Simulation summary

We ran PET-OMat-S (machine-learned potential) on an iron dopant on a manganese site in MnTe (P-3m1, No. 164) (-3% (0001) epitaxial strain, dopant fraction 1/18) and found that its substitution energy is 0.47 eV.
When a strontium dopant on a sodium site in PdBaNaH3 (P6_3/mmc, No. 194) (1-in-6 replacement) is calculated with MACE-MPA-0 (machine-learned potential), the substitution energy is -0.80 eV.
When a zinc dopant on a lithium site in Li2RbH3 (P-3m1, No. 164) (1-in-8 replacement) is calculated with PET-OMat-S+D3(BJ) (machine-learned potential), the substitution energy is 1.89 eV.
We ran MACE-MPA-0+D3(BJ) (machine-learned potential) on As substituting for S (6-fold site) in Sb2S3 (R-3m) (under -0.5% of biaxial strain in the (0001) plane, 1 in 21) and found that its substitution energy is 1.10 eV.